Zr5Pb3Sn in P6_3/mcm, In_Sn, 1 in 4 / DFT (r2SCAN) / DOS within ~0.4 eV of EF: 0.584 states/eV per atom
1T-niobium disulphide in P-3m1, Se_S, 1 in 18 / DFT-LDA / DOS within ~0.4 eV of EF: 0.533 states/eV per atom
MgCu6O8 in Fm-3m, neutral Mg_i, 30-atom cell / DFT (r2SCAN) / DOS within ~0.4 eV of EF: 0.397 states/eV per atom
alpha-ThSi2-type strontium disilicide, Zr_Sr, 1 in 10 / HISS / DOS within ~0.4 eV of EF: 0.230 states/eV per atom
Y4Mg6SiGe3 in P1 / hybrid DFT (HSE06) / DOS within ~0.4 eV of EF: 0.405 states/eV per atom
MnRh in Pm-3m, neutral Rh vacancy, 32-atom cell / DFT (PBEsol) / DOS within ~0.4 eV of EF: 0.848 states/eV per atom / spin polarization near the Fermi level: 62.05 % / net spin magnetisation per cell: 62.58 μ_B / largest local spin magnetic moment μ_spin: 3.480 μ_B
Zr2TaRh in P4/mmm, neutral Rh_Zr, 32-atom cell / optPBE-vdW / DOS within ~0.4 eV of EF: 0.873 states/eV per atom
Ir2AuZn3 in P4/mmm, In_Zn (next to 4 Au, 4 Ir and 6 Zn), 1 in 12 / DFT (PBEsol) / DOS within ~0.4 eV of EF: 0.315 states/eV per atom
Sn4SbAs2 in I-42m, In_Sb, 1 in 5 / HSE12 / DOS within ~0.4 eV of EF: 0.205 states/eV per atom
CoNiPtSi3 in Pm / hybrid DFT (HSE06) / DOS within ~0.4 eV of EF: 0.160 states/eV per atom
VMoC in P3m1, Re_Mo, 11.1% Re / r2SCAN+SOC / DOS within ~0.4 eV of EF: 0.489 states/eV per atom
Y2Rh5P2 in P4/mmm / DFT (PBEsol) / DOS within ~0.4 eV of EF: 0.480 states/eV per atom
MAX-phase Ti2GaN, W_Ti, 1 in 16 / DFT (PBEsol) / DOS within ~0.4 eV of EF: 0.431 states/eV per atom
Sr6LiMgIn4 in C2/m / HSE03 / DOS within ~0.4 eV of EF: 0.638 states/eV per atom / ΔE_mix vs. Cmmm Sr3MgIn2 and Cmmm Sr3LiIn2: -0.773 meV per atom
TiPtAuCu in I-4m2, neutral v_Au, 32-atom cell / hybrid DFT (HSE06) / DOS within ~0.4 eV of EF: 0.348 states/eV per atom
RuFeIr4 in Pmmm, neutral v_Fe, 36-atom cell / HSE12s / DOS within ~0.4 eV of EF: 0.652 states/eV per atom / spin polarization near the Fermi level: -3.31 % / net spin magnetisation per cell: 15.78 μ_B / largest local spin magnetic moment μ_spin: 3.811 μ_B
Sc2GeSe in R-3m, neutral Ge vacancy, 28-atom cell / DFT (PBEsol) / DOS within ~0.4 eV of EF: 0.326 states/eV per atom
Ti2NbWCu2 in P4mm / BEEF-vdW / DOS within ~0.4 eV of EF: 0.787 states/eV per atom / ΔE_mix vs. P4/nmm TiWCu and P4/nmm TiNbCu: 4.943 meV per atom
Zr3Ti3GeSi2 in P31m, Ta_Ti, 1 in 9 / DFT (r2SCAN) / DOS within ~0.4 eV of EF: 0.596 states/eV per atom
Sc2RhGeSi in C2/m, neutral v_Ge, 30-atom cell / r2SCAN+SOC / DOS within ~0.4 eV of EF: 0.601 states/eV per atom
Ga5Al7 in C2/m, neutral Ga vacancy (next to 8 Al and 4 Ga), 36-atom cell / hybrid DFT (HSE06) / DOS within ~0.4 eV of EF: 0.361 states/eV per atom
tricobalt nitride in P6_322, As_N, 25% As / DFT (PBEsol) / DOS within ~0.4 eV of EF: 1.257 states/eV per atom / spin polarization near the Fermi level: -44.95 % / net spin magnetisation per cell: 10.78 μ_B / largest local spin magnetic moment μ_spin: 1.283 μ_B
dititanium carbide in Fd-3m / DFT (r2SCAN) / DOS within ~0.4 eV of EF: 0.499 states/eV per atom
CaCu6Si2 in P4/mmm, neutral Cu_Si, 36-atom cell / HSE03 / DOS within ~0.4 eV of EF: 0.287 states/eV per atom